{"formula": "Mn2Fe3", "sg": "C2/m", "case": "(100) surface, 10.4 Å film", "xc": "LDA", "remark": "doubtful", "DOS within ~0.2 eV of EF [states/eV per atom]": 1.635}
{"formula": "AsCaMn2P", "sg": "P3m1", "xc": "r²SCAN", "DOS within ~0.2 eV of EF [states/eV per atom]": 0.554, "spin polarization near the Fermi level [%]": -2.23, "largest local spin magnetic moment μ_spin [μB]": 2.441}
{"formula": "delafossite PdCoO2", "sg": "R-3m", "xc": "GGA-PBEsol", "remark": "doubtful", "DOS within ~0.2 eV of EF [states/eV per atom]": 0.227}
{"formula": "Mo2Nb(10-10)", "sg": "P-3m1", "case": "film thickness 10.5 Å", "xc": "WC", "remark": "doubtful: the cells may differ in a second way, such as a distortion that only some of them made, so their differences needn't come from the stated change", "DOS within ~0.2 eV of EF [states/eV per atom]": 1.035}
{"formula": "C2GeSi2Sn(100)", "sg": "I-4m2", "case": "film thickness 5.2 Å", "xc": "WC", "remark": "doubtful", "DOS within ~0.2 eV of EF [states/eV per atom]": 0.478}
{"formula": "GeSiW(001)", "sg": "Cmcm", "case": "film thickness 11.5 Å", "xc": "LDA", "DOS within ~0.2 eV of EF [states/eV per atom]": 0.609}
{"formula": "ordered Hf0.25Ti0.75(100)", "sg": "Imm2", "case": "film thickness 6.0 Å", "xc": "GGA-PBE", "remark": "doubtful", "DOS within ~0.2 eV of EF [states/eV per atom]": 1.226}
{"formula": "C2TaY(10-10)", "sg": "R-3m", "case": "film thickness 4.7 Å", "xc": "r²SCAN", "DOS within ~0.2 eV of EF [states/eV per atom]": 0.806}
{"formula": "L1₁-ordered CuPt(10-10)", "case": "film thickness 6.3 Å", "xc": "GGA-PBE", "DOS within ~0.2 eV of EF [states/eV per atom]": 0.855}
{"formula": "AuCoSi2(100)", "sg": "Pmn21", "case": "film thickness 3.5 Å", "xc": "GGA-PBE", "remark": "doubtful", "DOS within ~0.2 eV of EF [states/eV per atom]": 0.393}
{"formula": "ZrGa2-type Al2Ti(010)", "case": "film thickness 12.1 Å", "xc": "r²SCAN", "DOS within ~0.2 eV of EF [states/eV per atom]": 0.436}
{"formula": "WC-type MoN", "sg": "P-6m2", "case": "(11-20) surface, 7.1 Å film", "xc": "r²SCAN", "DOS within ~0.2 eV of EF [states/eV per atom]": 0.601}